CdAl$_{2}$S$_{4}$ (space group I4$_{1}$/amd, tetragonal), substitutional indium impurity at the aluminum site, 1 in 8
functional: PET-OMat-S+D3(BJ) (machine-learned potential)
ΔE$_{sub}$: 1.39 eV

PdAg2 (space group C2/m), (100) surface, 8.5 Å film
functional: PBE
remark: doubtful
density of states within about 0.2 eV of the Fermi energy: 0.280 states/eV per atom

Au$_{3}$Cd$_{2}$ (001) (space group C2/m, monoclinic), 14.2 Å film
functional: revPBE
density of states within about 0.2 eV of the Fermi energy: 0.254 states/eV per atom

As$_{2}$S$_{3}$ (space group P$\bar{1}$, triclinic), 2D sheet, 2 layers
functional: PBEsol+D3(BJ)
orientationally averaged effective hole mass (harmonic average): 0.966 m0

ordered GeS0.25Se0.25Te0.5 (space group #11), nanosheet, 2L
functional: LDA
calculated energy band gap: 0.58 eV

Ba$_{2}$FeTaO$_{6}$ (space group P4/mmm, tetragonal), substitutional nitrogen impurity at the oxygen site (next to 1 Ta), 16.7% N
functional: AM05
remark: doubtful: the average over energy may be far from the value at the Fermi level itself, and can even change the other way
density of states within about 0.4 eV of the Fermi energy: 0.204 states/eV per atom
spin polarisation of the electronic states near the Fermi level: -3.85 %

MoSSe (space group P6$_{3}$mc, hexagonal), 2D sheet, 3 layers
functional: r2SCAN+rVV10
remark: doubtful
E$_{vac}$ − E$_{CBM}$: 3.70 eV

PtNi$_{3}$ (space group Cmmm, orthorhombic)
functional: optB86b-vdW
density of states within about 0.4 eV of the Fermi energy: 1.491 states/eV per atom
spin polarisation of the electronic states near the Fermi level: -52.76 %
largest local spin magnetic moment μ$_{spin}$: 0.757 μ_B

ordered In0.25Ga0.25Al0.5N (space group #160), zinc substitutional on indium (Zn(In)), 1 out of 4
functional: PBE
remark: doubtful
ΔE$_{sub}$: 0.21 eV

rutile MnF$_{2}$ (space group P4$_{2}$/mnm, tetragonal)
functional: PBE
unit-cell edge length a: 4.935 Å
unit cell dimension c: 3.322 Å
measured: a = 4.873, c = 3.31 Å (rutile)

KBiF6 (potassium hexafluorobismuthate) (space group P42/mcm), Sn atom occupying a Bi lattice site, 1 out of 4
functional: PBEsol
unit-cell edge length a: 5.413 Å
unit cell dimension c: 9.679 Å
mean dopant-site bond length (CN = 6): 1.987 Å
change in cell volume per atom: -0.662 %

CuZnO$_{2}$ (space group P3m1, trigonal), neutral copper antisite on the zinc site, 36-atom cell, from the pure elements
functional: PBEsol
remark: doubtful: it includes the strain energy of another functional's geometry
ΔE$_{f}$: 2.14 eV

cubic SrSnO$_{3}$ (space group Pm$\bar{3}$m, cubic)
functional: LDA
calculated energy band gap: 1.62 eV
measured: SrSnO3 (orthorhombic perovskite, Pnma): band gap = 4.27 eV (indirect)

ScInN$_{2}$ (110) (space group P4/mmm, tetragonal), 11.4 Å film
functional: PBE
E$_{vac}$ − E$_{CBM}$: 3.68 eV

LiNO2 (space group Imm2)
functional: SevenNet-l3i5 (machine-learned potential)
mean atomic volume: 10.8 Å^3/atom

HfZr4Se10 (space group R-3m), neutral Se vacancy (site 3 of 5), 45-atom cell
functional: GFN1-xTB (tight binding)
density of states within about 0.4 eV of the Fermi energy: 1.040 states/eV per atom

HfZr$_{3}$C$_{4}$ (space group I4/mmm, tetragonal)
functional: PET-MAD-S 1.6 (machine-learned potential)
mean atomic volume: 13.0 Å^3/atom

Te$_{2}$GeO$_{6}$ (010) (space group P2$_{1}$/c, monoclinic), 6.9 Å film
functional: PBEsol
E$_{vac}$ − E$_{CBM}$: 4.07 eV

Ga$_{2}$In$_{2}$AsPSb$_{2}$ (space group Pm, monoclinic)
functional: PET-OMat-S+D3(BJ) (machine-learned potential)
mean atomic volume: 27.9 Å^3/atom

TaPtAs$_{2}$Br$_{2}$ (space group Pm, monoclinic)
functional: PBE+D3(BJ)
unit-cell edge length a: 5.912 Å
lattice parameter b: 3.261 Å
unit cell dimension c: 7.462 Å
density: 8.512 g/cc
average nearest-neighbor distance ⟨d$_{NN}$⟩: 2.578 Å
conventional-cell β: 111.6 deg

VOCl, sheet
functional: PBE
unit-cell edge length a: 3.346 Å
lattice parameter b: 3.779 Å
average nearest-neighbor distance ⟨d$_{NN}$⟩: 2.095 Å
vertical distance between the top and bottom atoms: 5.160 Å
mean bond length at the V site for 4-fold coordination: 2.036 Å

SiCO$_{4}$ (010) (space group Cc, monoclinic), 7.8 Å film
functional: PBE+D3
ionisation energy: 8.54 eV

MoSTe, 2D sheet
functional: PBEsol
remark: doubtful
E$_{vac}$ − E$_{CBM}$: 4.78 eV

Ba2SrTi3O9 (space group Amm2), neutral Ti vacancy (site 1 of 3), 30-atom cell
functional: PBE+U
calculated largest eigenvalue gap in the neighborhood of the Fermi level: 2.872 eV
calculated ε(lowest unoccupied) − ε(highest occupied): 0.000 eV

CoAl (space group R-3m), neutral Al-on-Co antisite, 32-atom cell, Co-rich
functional: LDA
remark: doubtful: it includes the strain energy of another functional's geometry
ΔE$_{f}$: 0.69 eV

Si$_{2}$C (010) (space group C222$_{1}$, orthorhombic), 3.7 Å film
functional: BLYP
density of states within about 0.2 eV of the Fermi energy: 0.408 states/eV per atom

AlBAs2 (space group I212121), neutral As vacancy (site 3 of 3), 32-atom cell, from the pure elements
functional: SevenNet-l3i5 (machine-learned potential)
ΔE$_{f}$: 2.64 eV

manganosite (MnO), (001) slab, 10.8 Å film
functional: PBEsol
remark: not the ground state
surface energy γ: 0.64 J m⁻²

TiMoN$_{2}$ (10$\bar{1}$0) (space group P$\bar{3}$m1, trigonal), 12.2 Å film
functional: LDA
surface energy γ: 2.47 J m⁻²

HfZrTiN3 (space group Imm2), neutral Hf vacancy, 30-atom cell
functional: r2SCAN
density of states within about 0.4 eV of the Fermi energy: 0.272 states/eV per atom

CoCu$_{2}$ (110) (space group Fm$\bar{3}$m, cubic), 3.9 Å film
functional: PBE
surface energy γ: 1.12 J m⁻²

thortveitite-type Cd$_{2}$As$_{2}$O$_{7}$ (110) (space group C2/m, monoclinic), 16.4 Å film
functional: PBE+D3
ionisation energy: 7.26 eV